{"compound": "amorphous In-Ga-Zn oxide (In:Ga:Zn = 5:1:3)", "system": "Zn atom (bonded to 3 O; to 4 O without the defect; 1.70 Å from the defect) at an O vacancy with one H 3.0 Å away (charge -1; as H on metal; the missing O was bonded to 1 Ga and 2 Zn; the metals nearest to the vacant site are Ga at 1.6 Å, Zn at 1.7 Å, Zn at 2.0 Å, Zn at 3.0 Å and Zn at 3.2 Å)", "method": "r²SCAN", "remark": "such values missed their lab check; a learned potential made the glass; it may ionize in a larger cell; metals trap two of the electrons, and in HSE06 such forms are almost never as stable as charge +1", "quadrupole coupling C_Q of ⁶⁷Zn [MHz]": -10.2, "field-gradient asymmetry η": 0.06}